Simulation summary

Formula & System & Method & Remark & Distance from the S atom to its nearest neighbour, Hf (charge -2) [Å] & Displacement of the S atom from the lattice site (charge -2) [Å] & Distance from the S atom to its nearest neighbour, Hf (charge -4) [Å] & Displacement of the S atom from the lattice site (charge -4) [Å] \\
\hline
ferroelectric orthorhombic HfO₂ & S at the O position (S_O), lattice site of multiplicity 4 and Wyckoff letter a, bonded to 3 Hf and 1 O, bond lengths averaging 2.21 Å & HSE06 hybrid DFT & this charge state isn't settled & 2.40 & 0.36 & 2.39 & 0.40 \\